DFT results

Within r2SCAN+SOC, holes in K2UGeO6 (P42/m) is found to have an absolute Seebeck coefficient S(T = 900 K) at doping level N = 1e+18 cm⁻³ of 775 μV/K, an absolute Seebeck coefficient S(T = 900 K) at doping level N = 1e+19 cm⁻³ of 576 μV/K, an absolute Seebeck coefficient S(T = 900 K) at doping level N = 1e+20 cm⁻³ of 378 μV/K and an absolute Seebeck coefficient S(T = 900 K) at doping level N = 1e+21 cm⁻³ of 180 μV/K.
Within DFT-PBEsol, Sc5Rh4Si10 (P4/mbm) is found to have an a-axis resistivity at room temperature of 200 μΩ·cm and an electrical resistivity along the c axis at room temperature of 46 μΩ·cm.
Within HSE06+SOC, electrons as charge carriers in Al5P3S3 (Pmm2, No. 25) is found to have an absolute Seebeck coefficient S(T = 600 K) at doping level N = 1e+18 cm⁻³ of -555 μV/K, an absolute Seebeck coefficient S(T = 600 K) at doping level N = 1e+19 cm⁻³ of -359 μV/K, an absolute Seebeck coefficient S(T = 600 K) at doping level N = 1e+20 cm⁻³ of -181 μV/K and an absolute Seebeck coefficient S(T = 600 K) at doping level N = 1e+21 cm⁻³ of -57 μV/K.
Within r2SCAN+U, KVOF3 (Pnma, No. 62) (at 300 K) is found to have a lattice thermal conductivity along the a axis within a single 100 nm grain of 0.79 W/(m·K), a b-axis lattice thermal conductivity of a single 100 nm grain of 2.0 W/(m·K) and a lattice contribution to the thermal conductivity along c within one grain of size 100 nm of 0.69 W/(m·K).